Task: estimate the r²SCAN result for AgO<sub>4</sub>PtRh (#74).
Answer: formation energy per atom -0.65 eV/atom

Q: What does r2SCAN+U give for Cu<sub>3</sub>Li<sub>2</sub>Na<sub>3</sub>O<sub>12</sub>Ti<sub>4</sub> (#12)?
A: The high-frequency relative permittivity is 4.95, the wavenumber of the lowest optical phonon at the Γ point is 72 cm^-1, the highest Γ-point phonon frequency including LO–TO splitting is 774 cm^-1, the lowest IR-active phonon frequency is 141 cm^-1 and the static birefringence is 2.48.

Q: What does HSE06+D3 give for CuNb2HS4 (Pmma)?
A: The calculated E<sub>gap</sub> is 0.43 eV.

Q: What does r2SCAN+U give for NbO<sub>5</sub>V (#85)?
A: The atomic volume is 13.2 Å³ per atom.